First-principles data

compound, symmetry, theory, result
Ti2Co2Ir2ZnIn, P-4m2, DFT (r2SCAN), absolute value of eQV_zz/h at the iridium nucleus 16.3 MHz; Ir NQR frequency ν_NQR (highest line) 9.00 MHz
HgIr(PO4)2, C2/m, DFT (r2SCAN), absolute value of eQV_zz/h at the iridium nucleus 372 MHz; Ir NQR frequency ν_NQR (highest line) 187 MHz; EFG asymmetry (P) 0.07
Cu2AuBr8, C2/m, r2SCAN+U+rVV10, absolute value of eQV_zz/h at the gold nucleus 81.6 MHz; Au NQR frequency ν_NQR (highest line) 40.8 MHz
NiAuZn2, P4/mmm, DFT (r2SCAN), absolute value of eQV_zz/h at the gold nucleus 43.4 MHz; Au NQR frequency ν_NQR (highest line) 21.7 MHz; EFG asymmetry (Zn) 0.06
Ni2AuGa2, P4/mbm, DFT (r2SCAN), absolute value of eQV_zz/h at the gold nucleus 61.9 MHz; Au NQR frequency ν_NQR (highest line) 30.9 MHz
BaAu2GeSe2S2, C2, r2SCAN+rVV10, absolute value of eQV_zz/h at the gold nucleus 562 MHz; Au NQR frequency ν_NQR (highest line) 281 MHz; EFG asymmetry (Ge) 0.27
Lu2Os2Si2C, C2/m, DFT (r2SCAN), absolute value of eQV_zz/h at the osmium nucleus 341 MHz; Os NQR frequency ν_NQR (highest line) 178 MHz
LaRuIrSi2, I-4m2, DFT (r2SCAN), absolute value of eQV_zz/h at the ruthenium nucleus 7.77 MHz; Ru NQR frequency ν_NQR (highest line) 2.33 MHz; Ir-site Vzz 8.76 ×10²¹ V/m²; EFG asymmetry (Ir) 0.00; absolute value of eQV_zz/h at the iridium nucleus 173 MHz; Ir NQR frequency ν_NQR (highest line) 86.4 MHz
Co2AuSn4, R-3m, DFT (r2SCAN), absolute value of eQV_zz/h at the gold nucleus 414 MHz; Au NQR frequency ν_NQR (highest line) 207 MHz
TaNi2Au, I-4m2, DFT (r2SCAN), absolute value of eQV_zz/h at the gold nucleus 116 MHz; Au NQR frequency ν_NQR (highest line) 57.8 MHz
ZrNiRhAu, Pmmm, DFT (r2SCAN), absolute value of eQV_zz/h at the gold nucleus 131 MHz; Au NQR frequency ν_NQR (highest line) 66.6 MHz
La2Ir2Au, Immm, DFT (r2SCAN), absolute value of eQV_zz/h at the iridium nucleus 628 MHz; Ir NQR frequency ν_NQR (highest line) 328 MHz; Au-site Vzz 39.6 ×10²¹ V/m²; EFG asymmetry (Au) 0.53; absolute value of eQV_zz/h at the gold nucleus 524 MHz; Au NQR frequency ν_NQR (highest line) 274 MHz
TiMnIrGa, I-4m2, DFT (r2SCAN), absolute value of eQV_zz/h at the manganese nucleus 6.09 MHz; Mn NQR frequency ν_NQR (highest line) 1.83 MHz; Ir-site Vzz -1.43 ×10²¹ V/m²; EFG asymmetry (Ir) 0.00; absolute value of eQV_zz/h at the iridium nucleus 28.1 MHz; Ir NQR frequency ν_NQR (highest line) 14.1 MHz
Ba2Mg6RhZn, R-3m, DFT (r2SCAN), absolute value of eQV_zz/h at the magnesium nucleus 11.8 MHz; Mg NQR frequency ν_NQR (highest line) 3.52 MHz; Rh-site Vzz -5.96 ×10²¹ V/m²; EFG asymmetry (Rh) 0.00; Zn-site Vzz 0.97 ×10²¹ V/m²; EFG asymmetry (Zn) 0.00
Ca5Au2Bi, I4/mcm, DFT (r2SCAN), absolute value of eQV_zz/h at the bismuth nucleus 8.62 MHz; Bi NQR frequency ν_NQR (highest line) 1.44 MHz
Mg4Au, I4/m, DFT (r2SCAN), absolute value of eQV_zz/h at the gold nucleus 48.1 MHz; Au NQR frequency ν_NQR (highest line) 24.1 MHz
Ca2Pt3Au4, Fmmm, DFT (r2SCAN), absolute value of eQV_zz/h at the gold nucleus 258 MHz; Au NQR frequency ν_NQR (highest line) 136 MHz
SrAuSi2, P21/m, DFT (r2SCAN), absolute value of eQV_zz/h at the gold nucleus 210 MHz; Au NQR frequency ν_NQR (highest line) 114 MHz
Mo2Ni5Ir2, P-1, DFT (r2SCAN), absolute value of eQV_zz/h at the iridium nucleus 115 MHz; Ir NQR frequency ν_NQR (highest line) 62.3 MHz
RbHgRhF6, P312, DFT (r2SCAN), absolute value of eQV_zz/h at the mercury nucleus 154 MHz; Hg NQR frequency ν_NQR (highest line) 77.1 MHz
NbAuAl, P-6m2, DFT (r2SCAN), absolute value of eQV_zz/h at the gold nucleus 155 MHz; Au NQR frequency ν_NQR (highest line) 77.7 MHz
LiHgBr3, Cmc21, r2SCAN+rVV10, absolute value of eQV_zz/h at the mercury nucleus 212 MHz; Hg NQR frequency ν_NQR (highest line) 106 MHz
Mn2Pd6Au, Fmmm, DFT (r2SCAN), absolute value of eQV_zz/h at the gold nucleus 97.1 MHz; Au NQR frequency ν_NQR (highest line) 48.7 MHz
CaIr3Si2, P6/mmm, DFT (r2SCAN), absolute value of eQV_zz/h at the iridium nucleus 276 MHz; Ir NQR frequency ν_NQR (highest line) 139 MHz
Sr2Au2In, P4/mbm, DFT (r2SCAN), absolute value of eQV_zz/h at the gold nucleus 348 MHz; Au NQR frequency ν_NQR (highest line) 178 MHz
BaAuGeTe3, P21/m, r2SCAN+rVV10, absolute value of eQV_zz/h at the gold nucleus 119 MHz; Au NQR frequency ν_NQR (highest line) 67.0 MHz
LaMg4Ir, Pmma, DFT (r2SCAN), absolute value of eQV_zz/h at the iridium nucleus 445 MHz; Ir NQR frequency ν_NQR (highest line) 230 MHz
ordered Ba3Mg0.5Zn0.5, I4/mmm, DFT (r2SCAN), absolute value of eQV_zz/h at the zinc nucleus 4.27 MHz; Zn NQR frequency ν_NQR (highest line) 1.25 MHz
Ti5Nb2Au, I4/mmm, DFT (r2SCAN), absolute value of eQV_zz/h at the gold nucleus 2.59 MHz; Au NQR frequency ν_NQR (highest line) 1.30 MHz
La4InGe, C2/c, DFT (r2SCAN), absolute value of eQV_zz/h at the germanium nucleus 59.9 MHz; Ge NQR frequency ν_NQR (highest line) 9.97 MHz
ZrIr2Pd, P4/mmm, DFT (r2SCAN), absolute value of eQV_zz/h at the iridium nucleus 168 MHz; Ir NQR frequency ν_NQR (highest line) 88.3 MHz
GdAu2Zn3, P6/mmm, DFT (r2SCAN), absolute value of eQV_zz/h at the gold nucleus 161 MHz; Au NQR frequency ν_NQR (highest line) 80.7 MHz